When the reactant complex of the gas-phase oxidative addition NiCl2 + N2H4 → Ni(NH2)2Cl2 (triplet) is calculated with ωB97X-D3(BJ), the entropy at 298 K and 1 bar relative to the separated reactants is -130.6 J/(mol K), the total Hirshfeld charge on the first reactant's atoms is -0.26 e and the net spin population on the first reactant's atoms is 1.91.
We ran ωB97X-D3(BJ) on the prereaction complex for gas-phase formation of HfH2F2 and HF from HfHF3 and H2 by protonolysis (singlet) and found that its entropy at 298 K and 1 bar relative to the separated reactants is -78.9 J/(mol K) and its total Hirshfeld charge on the first reactant's atoms is -0.09 e.